Calculated properties

Si-on-C substitution near the interface of a nitrided SiO<sub>2</sub> layer on 4H-SiC(11-20), in 4H-SiC, 3.8 Å from interface 2, site coordinated by 4 Si; HISS (remark: one site in one model; the same calculation in HSE06 missed its lab check); +2/+1 trap level above the valence band edge of 4H-SiC: 0.15 eV; +1/0 trap level above the valence band edge of 4H-SiC: 0.65 eV